{"formula": "dissociation of adsorbed NH₃ into adsorbed NH₂ and H on Ru(101̄5) with 1.8 preadsorbed ethylbenzene molecules per nm²", "case": "1.69 nm² cell, PhEt: ethylbenzene", "xc": "RPBE//rev-vdW-DF2", "remark": "any barrier to entering the layer is left out", "transition-state level on the energy profile, with the gas-phase reactant as zero [eV]": 0.67}
{"formula": "reaction chd* → cyclo[CH2CHCHCHCHCH]* + H* on Ir(111) precovered with 1.9 (Cp) per nm²", "case": "1.61 nm² cell, chd: 1,3-cyclohexadiene", "xc": "optB88-vdW//rev-vdW-DF2", "remark": "the same calculation in rev-vdW-DF2 missed its lab check on clean surfaces' barriers; the layer has a lower arrangement that the search missed; any barrier to entering the layer is left out", "transition-state level on the energy profile, with the gas-phase reactant as zero [eV]": -1.35}